Simulation summary

FeNi3 (space group Pmmn, no. 59), +3% [100]/[001] shear strain | GGA-PBEsol | density of states within about 0.2 eV of the Fermi level: 0.862 states/eV per atom | spin polarisation near the Fermi level: -62.76 % | largest spin moment on one atom: 2.712 μB | energy relative to the unstrained cell: 2.387 meV/atom | shear stress: 2.405 GPa; vs measured: unstrained Fe0.25Ni0.75 (Pm-3m): ordered moment = 3.1 μB (single crystal, for Fe, 300 K, atomically ordered, neutron scattering)
CGe3 (space group P3m1, no. 156), (0001) in-plane biaxial strain of +1.6%, no out-of-plane cell relaxation | r²SCAN | density of states within about 0.2 eV of the Fermi level: 0.120 states/eV per atom | energy relative to the unstrained cell: 6.179 meV/atom | mean in-plane stress, positive in tension: 3.510 GPa